First-principles data

| Crystal | Space group | System | Functional | Density of electronic states g(E) within roughly 0.2 eV on either side of the Fermi level [states/eV per atom] |
|---|---|---|---|---|
| tetragonal TiPS | P4/nmm | keeping the ZrPS lattice | DFT-LDA | 0.511 |
| Hf3TaC2N2 | Cmmm | on the lattice of Hf3ZrC2N2 | mBEEF | 0.282 |